First-principles data

The band of the O-H stretch of OH bonded to Si (one mode per cell) at the reacting site before the step O-SiMe3* + SiH(NMe2)3 → O-SiH(NMe2)2* + SiMe3(NMe2) (earlier: SiMe3(NMe2) binds at O-H and loses NMe2 as HNMe2) on OH-terminated α-cristobalite SiO2(101) with 4.9 single Si-OH groups per nm² (1.6 nm² cell) was studied in DFT (PBEsol) (remark: not checked against measurements), where its infrared intensity (per cell, field normal to the surface) equals 30 km/mol.

Intact adsorbed HNMe2 on clean m-HfO2(-111) (coverage 0.76 per nm²) was studied in r2SCAN on r2SCAN+rVV10 geometries, where its shift of the vacuum level by the adsorbate (relative to the adsorbate-free surface) equals -0.66 eV.

Within transition-state theory on RPBE with r2SCAN+rVV10's prefactor, a single Fe adatom at a densely packed step edge of Cu(100) (remark: the same calculation in r2SCAN+rVV10 missed its lab check on barriers) is found to have a rate per path of hopping along the step's foot (25 °C) of 2.2e+07 s⁻¹, a rate per path of hopping along the step's foot (100 °C) of 2.3e+08 s⁻¹, a rate per path of hopping along the step's foot (250 °C) of 3.4e+09 s⁻¹ and a rate per path of hopping along the step's foot (400 °C) of 1.5e+10 s⁻¹.

Within r2SCAN on r2SCAN+rVV10 geometries, an N atom (in C7H19N2Sn; bonded to 2 C and Sn, and to Zn of the surface; one of 2 alike) of the adsorbed product of the step O-H* + Sn(iPr)(NMe2)3 → O-Sn(iPr)(NMe2)2* + HNMe2 on hydroxyl-terminated wurtzite ZnO(0001) with bridging OH at a surface density of 5.6 nm⁻² (coverage 0.92 per nm²) (remark: the slab has an unscreened polarization field; the product may have lower forms) is found to have a Bader charge of N (ground state) of -1.24 e, a Bader charge of N (with the core hole, counting its charge) of -1.19 e and an adsorbate's gain of Bader electrons with the core hole (which overstates the charge transfer) of 0.25.

Li_Ga-Zn_Ga in GaN (net spin 2 μB at charge -1 and 1 μB at charge -2) was studied in HISS (remark: the pair isn't bound at some charges; this method missed its lab check), where its transition level above valence band (-1/-2) equals 1.44 eV and its transition level below conduction band (-1/-2) equals 2.62 eV.

Within rev-vdW-DF2, the reaction Ir(acac)(CO)2* + O* → Ir(CH3C(O)CHC(CH2)O)(CO)2* + OH* on Ir(100) (acac: acetylacetonate) (remark: this method missed its lab check; no saddle was found on the path) is found to have an energy of the proposed path's top above the separately adsorbed reactants of 0.72 eV.

Within DFT-LDA, zb-AlN:Be,Ge with Be on 12.5% and Ge on 12.5% of cation sites (stress-free, one quasi-random Al36Be6Ge6N48 cell) (remark: not checked against measurements) is found to have an energy relative to the wurtzite phase of 4.7 meV per formula unit.

The etch step (*Ge)GeF3 + F2(g) → *GeF + GeF4(g) (F2 breaking the last Ge-Ge back bond; once the site has reacted with 2 HF) on hydrogen-terminated germanium (111) with one Ge-H bond per top-layer atom (1.25 nm² cell) was studied in r2SCAN+rVV10 (remark: its k-points omit Γ, so the gap may be too wide), where its highest occupied level of the slab (before the step, relative to vacuum) equals -5.44 eV and its lowest unoccupied level of the slab (before the step, relative to vacuum) equals -3.98 eV.